AgAuSn8 in C222 by BEEF-vdW -> V/N 27.4 Å³/atom
Hg4SiGe3 in R3m by WC -> DOS near E_F (about ±0.2 eV) 0.410 states/eV per atom